Calculated properties

When substitutional Ga at the Ge site with 7 Ti and 2 Si neighbours (site 6) in the amorphous layer of the a-Ti0.62(Si,Ge)0.38/Si0.5Ge0.5 contact (sample 4) is calculated with HSE06 (VASP, unrelaxed, k points: 2), the segregation energy E_seg from the bulk is -0.44 eV and the change in n-type Schottky barrier height is 0.000 eV.
When Al for Si in plane 1 (site 3, with 1 Ti and 3 Si as neighbours) at a contact of amorphous Ti0.33Si0.67 on Si, sample 4 is calculated with HSE06+SOC, the segregation energy E_seg from the bulk is -1.32 eV and the change in n-type Schottky barrier height is 0.200 eV.
When oxygen on Pt(111), after 1 L of O2 at 400 K is calculated with r²SCAN (VASP), the chemisorption energy of the last oxygen atoms added is -1.20 eV and the integral adsorption energy per O atom is -1.20 eV.
We ran LDA (SIESTA, on a learned potential's structure, single-ζ) on the Σ17(530) Mo GB with O_i at site 1 and found that its specific grain boundary resistance is 0.868 fΩ m².
When oxygen chemisorbed on a one-atom-thick cobalt overlayer on the (111) face of rhodium at -4 percent strain is calculated with BEEF-vdW (Quantum ESPRESSO, free layers: 2, k points: 12, layers: 4), the adsorption energy of oxygen on increasing the coverage from 1/2 to 1 ML is -1.40 eV.
When a Σ13(320) grain boundary in Rh with S in hole 1 and Si for its roomy atom and P for its tight atom is calculated with HSE06 (our DFT code, on a learned potential's structure, coarse mesh), the E_seg per defect is -1.08 eV and the grain boundary energy (GBE) is -0.31 J/m^2.
When the Mo Σ13(134) GB with the atom at its compressed site removed (2× supercell) is calculated with PET-MAD (a learned potential), the E_seg per defect is -0.0127 eV, the grain boundary energy (GBE) is 2.569 J/m^2 and the excess volume ΔV/A is 0.349 Å.
We ran HSE06 (CP2K, on relaxed structures, mesh: 1, spin orbit: False) on arsenic diffusion via Si¹⁺ → Si²⁺ → O at a -1.2%-strained Si(110)–SiO2 interface (model C, entry site 38, Si–Si distance of 2.36 Å, Si–O–Si bond angle of 139°) and found that its net energy change on hopping is 0.610 eV.
We ran RPA (VASP, k points: 12) on oxygen on the (110) face of iron subjected to +8% strain and found that its energy of adsorption of oxygen at 1/4 ML surface coverage is -3.15 eV.
We ran r²SCAN (CP2K, on a learned potential's structure, mesh ang: 44, transmission mesh ang: 220) on a Σ11(113) grain boundary in Cu with C in hole 1, in a 3-fold cell and found that its specific grain boundary resistance is 0.444 fΩ m².
We ran a tunnelling model on HSE06+SOC on P_Ge on the film side of the a-Ti0.50(Si,Ge)0.50/Si0.5Ge0.5 contact (sample 4, site 6, neighbors: 7 Ti + 1 Ge + 1 Si) and found that its common logarithm of the specific contact resistance ρc in Ω·cm² is -8.66.
When oxygen chemisorbed on a one-atom-thick molybdenum overlayer on the (111) face of platinum at +3 percent strain is calculated with PET-MAD (a learned potential), the energy of adsorption of oxygen at 1/4 ML surface coverage is -5.61 eV, the ΔE_ads(O, 1/4 → 1/2 ML) is -5.63 eV, the adsorption energy of oxygen on increasing the coverage from 1/2 to 1 ML is -4.83 eV and the wavenumber of the perpendicular mode of adsorbed O at 1/4 ML is 485 1/cm.
We ran r2SCAN on a Cu Σ11(113) GB with a vacancy at the compressed site (2× supercell) and found that its E_seg per defect is -0.0341 eV, its grain boundary energy (GBE) is 1.219 J/m^2, its excess volume ΔV/A is 0.579 Å and its specific grain boundary resistance is 0.216 fΩ m².
We ran r²SCAN (VASP) on chemisorbed O on 1 ML Pd/Ru(0001) after dosing 30 L of O2 at 200 K and found that its chemisorption energy of the last oxygen atoms added is -0.91 eV and its integral adsorption energy per O atom is -0.91 eV.
When oxygen on the (111) face of palladium subjected to -3% strain is calculated with r²SCAN (our DFT code, free layers: 3, k points: 12, layers: 7), the energy of adsorption of oxygen at 1/4 ML surface coverage is -1.29 eV and the ΔE_ads(O, 1/4 → 1/2 ML) is -0.44 eV.
We ran HSE06 (VASP, on a learned potential's structure, coarse mesh) on the Cu Σ3(110) twist GB (structure 2) containing interstitial S at site 3 and a monovacancy on the small-volume site and found that its E_seg per defect is -0.91 eV.
We ran r2SCAN on substitutional Se on Ge site 5 of plane 4, with 2 Ge and 2 Si nearest neighbors, in wide sample 4 of an amorphous Ti0.50(Si,Ge)0.50 contact to Si0.5Ge0.5 and found that its added volume ΔV from the dopant is 7.87 Å³, its residual ΔE after dopant removal is -0.00030 eV and its absolute value of the volume change that persists after the dopant is removed is 0.091 Å³.
When substitutional P on Si site 2 of plane 2, with 4 Si nearest neighbors, in sample 2 of an amorphous Ni0.50Si0.50 contact to Si is calculated with r²SCAN (VASP, unrelaxed, k points: 4), the segregation energy E_seg from the bulk is -0.61 eV and the change in n-type Schottky barrier height is -0.480 eV.
When O hopping along O-Si⁴⁺-O in amorphous SiO2, model B (around 32: Si-O-Si 129° and 137°) is calculated with HSE06 (VASP, on relaxed structures), the net energy change on hopping is 0.150 eV.
We ran PET-MAD (a learned potential) on a (10-14) grain boundary in ruthenium with sulfur occupying interstitial position 1 and found that its E_seg per defect is -1.72 eV, its grain boundary energy (GBE) is 0.55 J/m^2 and its excess volume ΔV/A is 0.551 Å.
We ran r²SCAN (our DFT code, on a learned potential's structure) on a (20-21) grain boundary in Ru with O in hole 1 and C in hole 2 and found that its specific grain boundary resistance is 0.774 fΩ m².
When In_Ge at the a-Ti0.50(Si,Ge)0.50/Si0.5Ge0.5 contact (plane 4, site 3, 2 Ge + 2 Si neighbours, sample 10) is calculated with HSE06+SOC, the segregation energy E_seg from the bulk is -0.37 eV and the change in n-type Schottky barrier height is 0.547 eV.
We ran HSE06+SOC on Al-doped a-Ti0.50(Si,Ge)0.50/Si0.5Ge0.5 contact sample 3 (dopant on Si site 1, plane 3, coordination: 2 Ge + 2 Si) and found that its segregation energy E_seg from the bulk is -0.71 eV and its change in n-type Schottky barrier height is 0.242 eV.
We ran HSE06 on N diffusing along the O-Si(IV)-O linkage in vitreous SiO2 (model A, around site 79, Si-O-Si bridging angles 137° and 138°) and found that its form. energy w.r.t. the atom in c-Si is 2.91 eV, its net energy change on hopping is -0.09 eV and its migration barrier Em is 2.37 eV.